Zr5Ge3 deposited on Ge(100) by r2SCAN with HSE06 band edges → electron barrier 0.556 eV, hole barrier 0.0964 eV